When the reaction Si-O + HCl → Si-Cl + H-O of one molecule with one Si-O bond in SiO$_2$ (amorphous) (attack at the Si of one SiO4 unit, 1.61 Å bond taken as typical, leaving O shared by 2 Si with a bridging angle of 158°) is calculated with rev-vdW-DF2 on r2SCAN+rVV10 geometries (remark: not checked against measurements; a learned potential made the glass), the E(pre-reaction complex) − E(empty glass) − E(free molecule) is 0.16 eV.

We ran HSE on trivalent Ge center back-bonded to two Ge atoms and one O atom near the Ge(001)/GeO$_2$ interface (0.8 Å on the germanium side of interface no. 1) (remark: one site in one model; this method missed its lab check) and found that its a$_{iso}$ (73Ge, atom with the most spin, q = 0) is -313.2 MHz.

We ran r²SCAN on Al on Ru's site in amorphous Ru50Ta50 (mean over sites) (remark: not checked against measurements; a learned potential made the glass; only 1 site gave a value; sites were chosen for an easy hop of the host's atom) and found that its vacancy binding energy, E$_b$, with a neighbouring Ru vacancy (positive if attractive) is -0.10 eV and its vacancy-mediated migration barrier into an adjacent Ru vacancy is 0.95 eV.

When an O vacancy near the interface of amorphous SiO2 on amorphous InGaZnO4 (model 2) (5.3 Å into the amorphous SiO2 from interface 2, total charge 0, reaction: Si-Si + H2 → Si-H + H-Si) is calculated with r2SCAN+rVV10 + transition-state theory with a kT/h prefactor (remark: one path at one site in one model; may include a change elsewhere in the stack; not checked against measurements), the log10(k$_f$/s⁻¹) with zero-point energy correction at 125 °C is -7.4, the log10(k$_f$/s⁻¹) with zero-point energy correction at 400 °C is 1.1, the log10 k$_r$ (s⁻¹, ZPE-corrected, T = 125 °C) is -30.0 and the log10 k$_r$ (s⁻¹, ZPE-corrected, T = 400 °C) is -12.3.

When antipolar orthorhombic (Pbca) ZrO2 with Ba on 3.12% of the cation sites and compensating vacancies on 1.56% of the O sites (clamped to the polar phase's (001) plane at +1% biaxial strain, in its own lowest orientation, one quasi-random Zr31BaO63 cell) is calculated with GGA-PBEsol (remark: not checked against measurements), the short lattice constant of the pseudocubic cell is 5.000 Å, the length of the middle pseudocubic axis is 5.103 Å and the longest pseudocubic axis is 5.329 Å.

We ran HSE06 ΔSCF on r2SCAN+rVV10 geometries on a C atom (in C5H6OZr; bonded to H, 2 C and Zr; one of 5 alike) of the adsorbed product of the step (O)2Zr(C5H5)(NMe2)* + H2O → (O)2Zr(C5H5)(OH)* + HNMe2 (earlier: ZrCp(NMe2)3 binds at O-H and loses NMe2 as HNMe2, then the grafted group loses NMe2 as HNMe2 to another O-H) on ($\bar{1}$11)-oriented monoclinic ZrO$_2$ after surface hydroxylation (4.5 × 10¹⁴ OH/cm² in bridging sites) (θ = 0.75 nm⁻²) (remark: not checked against measurements; the product may have lower forms) and found that its core-level C 1s binding-energy shift (relative to C bonded to H, 2 C and Zr in gaseous ZrCp(NMe2)3) is -0.58 eV.

When Sn-substituted brookite TiO$_2$ (4 Sn replacing Ti per 8 formula units) (one SQS supercell, lattice and ions fully relaxed) is calculated with GGA-PBEsol (remark: the same calculation in r2SCAN+rVV10 missed its lab check; these methods wrongly put other TiO2 phases below rutile; the brookite cell's phonons weren't tested), the total-energy difference (this phase minus rutile) is 53.0 meV per formula unit.

We ran r2SCAN+rVV10 on an O atom (bonded to H and C; donating an H bond to O) of intact adsorbed HCOOH on Mo(110)-(2×1) with 0.5 ML of O in threefold hollow sites (θ = 0.89 nm⁻²) (remark: at best metastable, as a reacted form is lower) and found that its oxygen–hydrogen bond length is 1.06 Å, its oxygen–carbon bond length is 1.27 Å, its length of the hydrogen bond donated to oxygen, measured between H and the acceptor is 1.44 Å and its z coordinate relative to the highest non-hydrogen atom of the slab without adsorbate is 2.3 Å.